DFT results

PBE gives Ga$_3$Al$_5$N$_8$ (space group No. 8) (-1% isotropic strain within the (001) plane) a hole mass (harmonic mean over directions) of 0.646 m_e. LDA gives MgSn$_2$TeO$_6$ (space group No. 225) (at the lattice parameters of MgPb$_2$TeO$_6$) a hole mass (harmonic mean over directions) of 0.560 m_e.